Simulation summary

compound; symmetry; method; Sommerfeld constant γ calculated with spin-orbit interaction [mJ/(mol K²)]
Hf2Nb9Tc; Pmm2, orthorhombic; PBEsol with the coupling to phonons, with spin-orbit coupling; 80.86
LaBi2; C2/m, monoclinic; PBEsol with the coupling to phonons, with spin-orbit coupling; 4.48
TiTa3; R3m, rhombohedral; PBEsol with the coupling to phonons, with spin-orbit coupling; 25.21